Calculated properties

When a substitutional lead impurity at the gold site in NiAs-type SnAu (1/16 substitution) is calculated with BEEF-vdW (remark: doubtful: it includes the strain energy of another functional's geometry), the substitution energy is 1.10 eV. When BeCd2SeTe2 (space group I-4m2) is calculated with MS0, the theoretical Eg^dir is 1.370 eV. We ran TM on α-cristobalite GeO2(100) (12.5 Å thin film) (remark: doubtful: it includes the strain energy of another functional's geometry) and found that its specific surface energy is 0.45 J/m^2. When a 2D slab of TiBr2 (space group C2/m, monoclinic) (4 monolayers) is calculated with DFT (LDA), the electron affinity χ is 4.26 eV. When a substitutional gold impurity at the silver site (site 6 of 6) in CuAg2 (space group P3m1, trigonal) (1/24 substitution) is calculated with hybrid DFT (HSE06), the substitution energy is -0.28 eV. When Zr substituting for Sc (8-fold site) in Sc5Ge3 (space group P63/mcm) (1 in 20) is calculated with hybrid DFT (HSE06), the average DOS within approximately ±0.4 eV of the Fermi level is 0.441 states/eV per atom. We ran WC on Cu3Zr(0001) (space group P63/mmc, hexagonal) (4.2 Å thin film) (remark: doubtful: it includes the strain energy of another functional's geometry) and found that its specific surface energy is 2.07 J/m^2. When TlHg2CsTe3Se (space group P1, triclinic) is calculated with DFT-PBEsol, the bulk modulus B is 13 GPa.